Simulation summary

We ran r2SCAN and r2SCAN+rVV10 on tetradymite-type Bi2Te2Se [R-3m, No. 166] and found that its static k value is 60. When YCr3(BO3)4 [R32, No. 155] is calculated with r2SCAN+U and HSE06, the static k value is 10. When MgPtTeO6 [P-31c, No. 163] is calculated with r²SCAN, the static k value is 10. When Ba2AgTeO6 [I4/m, No. 87] is calculated with r2SCAN and HSE06, the static k value is 18. When WS2 [P-6m2, No. 187] is calculated with r2SCAN and r2SCAN+rVV10, the static k value is 9. We ran r²SCAN on Tl2Cr2O7 [P-1, No. 2] and found that its static k value is 14. We ran r²SCAN on half-Heusler HoNiSb and found that its static k value is 20. When SrLaInO4 [Pca21, No. 29] is calculated with r²SCAN, the static k value is 18. We ran r2SCAN+U+rVV10 and HSE06 on VO(SeO3)·H2O [P-1, No. 2] and found that its static k value is 10. We ran r2SCAN and r2SCAN+rVV10 on Cu2Ga2Te3Se [C2, No. 5] and found that its static k value is 13. When Au3SnP7 [P21/m, No. 11] is calculated with r²SCAN, the static k value is 21. We ran r2SCAN and r2SCAN+rVV10 on ZnCl2 [P42/nmc] and found that its static k value is 6. When BaZrTeO6 [P-31c, No. 163] is calculated with r²SCAN, the static k value is 12. When PdIn6Ga2O8 [Fm-3m, No. 225] is calculated with r²SCAN, the static k value is 15. We ran r²SCAN on Ca2MgWN4 [Pmn21, No. 31] and found that its static k value is 10. We ran r²SCAN on BaB5O7F3 [Cmc21, No. 36] and found that its static k value is 5. When LaHfSbO6 [P312] is calculated with r²SCAN, the static k value is 17. When Sn3O4 [P21/c] is calculated with r2SCAN and r2SCAN+rVV10, the static k value is 11. We ran r²SCAN on itsiite (Ba2CaSi4B2O14) and found that its static k value is 7. We ran r²SCAN on AgZn3GaS5 [P1] and found that its static k value is 9. We ran r²SCAN on TiV2O7 [Pa-3, No. 205] and found that its static k value is 45. We ran r2SCAN+U and HSE06 on AgMnO2 [Cmcm, No. 63] and found that its static k value is 10. When Zn(NO3)2 [R-3] is calculated with r²SCAN, the static k value is 8. We ran r2SCAN and HSE06 on Cu2MoO5 [C2/m, No. 12] and found that its static k value is 9.